Simulation summary

| crystal | theory | shortest P–Co bond length between adsorbate and surface [angstrom] | shortest P–Si bond length between adsorbate and surface [angstrom] | P–H bond length in the adsorbate [angstrom] |
|---|---|---|---|---|
| PH2 adsorbed on the (111) facet of CoSi2 with Si as the terminating layer | rev-vdW-DF2 | 2.18 | 2.24 | 1.42 |